harmonic transition-state theory on optB88-vdW//rev-vdW-DF2 predicts that the reaction Cu(hfac)(cod)* → Cu(cyclo[CH2CH2CHCHCH2CHCHCH])(hfac)* + H* on Al-terminated θ-CuAl2(001) precovered with 3.8 C2H5 per nm² (1.83 nm² cell, cod: 1,5-cyclooctadiene, hfac: hexafluoroacetylacetonate) (remark: the same calculation in rev-vdW-DF2 missed its lab check on clean surfaces' barriers; the surface itself rearranges; the layer rearranges into a higher form than its reference, and a lower one may exist; may be too fast, as any rise to the separated fragments isn't counted) has a log10 of the reaction probability per collision from the gas (300 °C, if the layer doesn't block it) of 0.0.
rev-vdW-DF2 with spin-orbit coupling gives a 5-layer stack of H-MoTe2 in AbA BcB CaC BcB AbA stacking (sites lettered from the bottom, anions in capitals) (remark: not checked against measurements) a valence band maximum relative to the vacuum above (at K) of -4.839 eV, a share of the valence band maximum on layer 1 from the bottom of 0.00 %, a share of the valence band maximum on layer 2 from the bottom of 2 %, a share of the valence band maximum on layer 3 from the bottom of 96 %, a share of the valence band maximum on layer 4 from the bottom of 2 % and a share of the valence band maximum on layer 5 from the bottom of 0.00 %.
r2SCAN+rVV10 gives the reaction N(surface) + 3 HF(g) → 3 F(surface) + NH3(g) on initially bare GaN(10-10) after substitution of 4.1 N per nm², each by 3 F (0.99 nm² cell) (remark: not checked against measurements) a mean reaction energy (from zero up to this coverage) of -3.67 eV and a mean reaction energy (from 3.0 per nm² up to this coverage) of -3.27 eV.
r²SCAN gives wurtzite AlN with Mg and Zr substituting for 25% and 25% of all cations, respectively, and confined to every second (0001) plane (stress-free, Al24Mg12Zr12N48 cell, uniform polarization reversal through the layered hexagonal structure) (remark: not checked against measurements) a switching barrier of 77.6 meV per formula unit, an energy of the reversed state relative to the start, with the dopants left in place of 0.0 meV per formula unit and a spontaneous polarization (half the charge switched along c) of 111.6 μC/cm².
LDA predicts that layered hexagonal GaN alloyed with Mg and Hf (8.33% and 8.33% of the cation sublattice, respectively), flat layers imposed (clamped to the wurtzite phase's (0001) plane at 0% biaxial strain, one quasi-random Ga40Mg4Hf4N48 cell) (remark: not checked against measurements) has an energy relative to the wurtzite film of 437.1 meV per formula unit.
rev-vdW-DF2 predicts that HCOOH* → COOH* + H* on Mo(110) precovered with 6.2 O/nm² (1.12 nm² cell) (remark: this method missed its lab check on clean surfaces' barriers; the barrier may be too high, as the path starts above the reactants' lowest state; the layer rearranges into a higher form than its reference, and a lower one may exist) has an activation barrier from the adsorbed reactant of 0.45 eV.
r2SCAN on HSE06 geometries predicts that Ga on Si's site next to Pt on Si's site in diamond cubic Si (Fd-3m) (charge 0, spin 1/2, about Cs symmetry, nucleus: Si with 4 Si at 2.35 to 2.36 Å, 3.95 Å from the atom with the most spin, mean of 2 alike) (remark: the isotropic part lacks core polarization) has an isotropic ²⁹Si hyperfine coupling a of -27.5 MHz and an axial ²⁹Si hyperfine coupling b (A∥ = a + 2b) of -4.66 MHz.
HSE06 on r2SCAN geometries predicts that an O atom (bonded to 2 In, 1 Ga and 1 Zn at 1.86 to 2.30 Å) in melt-quenched amorphous InGaZnO4 (quench rate 3 K/ps) (defect-free, quenched sample 6) (remark: such values missed their lab check; a learned potential made the glass) has a quadrupole coupling C_Q of ¹⁷O of -3.21 MHz.
HSE06 gives the point defect Tc_{Mg} in MgO (Fm-3m) (charge +1, spin 1, about D4h symmetry, nucleus: O with 6 Mg at 2.07 to 2.12 Å, 4.69 Å from the atom with the most spin, mean of 16 alike) a principal ¹⁷O hyperfine value (smallest in size) of -0.06 MHz, a principal ¹⁷O hyperfine value (middle in size) of -0.07 MHz, a principal ¹⁷O hyperfine value (largest in size) of -0.52 MHz and a core-polarization part of the isotropic ¹⁷O hyperfine coupling of 0.04 MHz.
r2SCAN+rVV10 gives Mg-substituted polar orthorhombic HfO2 with Mg on 6.25% of cation sites and 3.12% of the O sites vacant to compensate it ((001) film at -2% biaxial strain, one quasi-random Hf30Mg2O62 cell) a mean Bader charge of Mg of 1.76 e, a mean Bader charge of Hf of 2.72 e and a mean Bader charge of O of -1.37 e.
rev-vdW-DF2 with HSE06 band edges gives the point defect Mn_{i} in orthorhombic PbZrO3 (with the pure elements as reservoirs) (remark: a lower state may be missing; not checked against measurements) a formation energy with Fermi level in mid gap of 0.10 eV and a most stable charge with Fermi level in mid gap of 3 e.
r2SCAN+rVV10//rev-vdW-DF2 gives the reaction HCOOH* → COOH* + H* on Rh(111) precovered with 1.9 (Cp) per nm² (1.57 nm² cell) (remark: the same calculation in rev-vdW-DF2 missed its lab check on clean surfaces' barriers; an adsorbed state may be short-lived; the slab's lower magnetic state isn't used) an activation barrier from the adsorbed reactant of 0.34 eV.